Computed values

* CaYCo2N2 (P-4m2): DFT (r2SCAN) bulk modulus K 128 GPa
* MgMnVO3 (P3m1): DFT (r2SCAN) bulk modulus K 173 GPa
* MnFe6In3GaTiO18 (Pnn2): r²SCAN+U bulk modulus K 188 GPa
* NaSrAuHgAs2 (Pmma): r²SCAN+rVV10 bulk modulus K 50 GPa
* Ti2Co3RuIn2 (Pn-3m): DFT (r2SCAN) bulk modulus K 160 GPa
* dibromine pentoxide (P2_1/c): r²SCAN+rVV10 bulk modulus K 17 GPa
* ferric oxide (C2/m): r²SCAN+U+rVV10 bulk modulus K 166 GPa [measured: Fe2O3 (hematite, R-3c): bulk modulus 207 GPa (298 K, adiabatic, polycrystalline average)]
* Ca2LuBe2Si3 (Cmcm): DFT-PBEsol bulk modulus K 68 GPa
* Zr3O (P6_3/mcm): DFT (r2SCAN) bulk modulus K 133 GPa
* AlNb2O6 (P4_2/mnm): DFT (r2SCAN) bulk modulus K 248 GPa
* ScAgSn (F-43m): DFT (r2SCAN) bulk modulus K 85 GPa
* K2CuBi (Cmcm): r²SCAN+rVV10 bulk modulus K 19 GPa
* ZnGaAsPo (P6_3mc): DFT (r2SCAN) bulk modulus K 53 GPa
* Fe7(BF4)2F19 (R-3): r²SCAN+U bulk modulus K 44 GPa
* Zr6MnRu3Al2O2 (R-3m): DFT (r2SCAN) bulk modulus K 171 GPa
* Cr2InC (P6_3/mmc): DFT (r2SCAN) bulk modulus K 122 GPa